Compound; System; Functional; Remark; Solute segregation energy at the fracture surface, lowest-energy site of both surfaces, relative to an interstitial site in bulk Mo (negative means attraction to the surface) [eV]
B solute at the Σ11 (113)/[1-10] symmetrical tilt grain boundary of bcc Mo; Γ = 1/0.99 atoms/nm²; r²SCAN; not checked against measurements; -2.95